Computed values

Within r2SCAN, Ba4Nb6O13 (I4mm) is found to have a mass density of 6.67 g/cm3, a ΔE vs. competing phases of 34 meV/atom, an E_coh per atom of 6.52 eV per atom and a D(E_F) of 0.20 per eV per atom.

Within r²SCAN+rVV10, Bi₉Sn₈Te₉ (C2/m) is found to have a mass density of 7.67 g/cm3, a ΔE vs. competing phases of 35 meV/atom, an E_coh per atom of 2.97 eV per atom and a D(E_F) of 0.16 per eV per atom.

Li₃In₃Ga₂Nb₄O₈ (P-3) was studied in r2SCAN, where its mass density equals 6.34 g/cm3, its E_coh per atom equals 5.27 eV per atom and its D(E_F) equals 0.10 per eV per atom.

Within r²SCAN+rVV10, KSr₂YPtZn₃ (Cm) is found to have a mass density of 4.42 g/cm3, a ΔE vs. competing phases of 29 meV/atom, an E_coh per atom of 2.99 eV per atom and a D(E_F) of 0.66 per eV per atom.

Tl4Nb4O13 (F-43m) was studied in r2SCAN, where its mass density equals 7.73 g/cm3, its ΔE vs. competing phases equals 45 meV/atom, its E_coh per atom equals 5.58 eV per atom and its D(E_F) equals 0.03 per eV per atom.

Within r2SCAN, W₂Mo₂C₃ (P6₃/mmc) is found to have a mass density of 12.51 g/cm3, a ΔE vs. competing phases of 92 meV/atom, an E_coh per atom of 7.21 eV per atom and a D(E_F) of 0.29 per eV per atom.

Within r²SCAN+U+rVV10, NaAgNi₂V₂O₈ (P-1) is found to have a mass density of 4.27 g/cm3 and a ΔE vs. competing phases of 28 meV/atom.

Hf₃Au₄Sn₄ (I-42m) was studied in r2SCAN, where its mass density equals 11.32 g/cm3, its ΔE vs. competing phases equals -35 meV/atom and its E_coh per atom equals 4.60 eV per atom.

Hf₄Ge₂Si₄SbTe (Amm2) was studied in r2SCAN, where its mass density equals 9.08 g/cm3, its ΔE vs. competing phases equals 62 meV/atom, its E_coh per atom equals 5.29 eV per atom and its D(E_F) equals 0.22 per eV per atom.

Within r2SCAN, Co2HfSi (P63/mmc) is found to have a mass density of 10.51 g/cm3, a ΔE vs. competing phases of 44 meV/atom, an E_coh per atom of 5.72 eV per atom and a D(E_F) of 0.48 per eV per atom.

Within r²SCAN+rVV10, SbSe₂ (C2/m) is found to have a mass density of 5.80 g/cm3, a ΔE vs. competing phases of 17 meV/atom and an E_coh per atom of 2.96 eV per atom.

chalcopyrite zinc germanium nitride was studied in r2SCAN, where its mass density equals 6.09 g/cm3, its ΔE vs. competing phases equals 6 meV/atom and its E_coh per atom equals 4.06 eV per atom.